Compound & Functional & Remark & κ$_{total}$(600 K) [W/m·K] \\
\hline
Ni$_{55}$N$_{31}$Si$_{14}$ glass & r2SCAN & a learned potential made the glass; this method failed its lab check & 6.39 \\
Zr$_{79}$Si$_{21}$ glass & r2SCAN & a learned potential made the glass; this method failed its lab check & 8.91 \\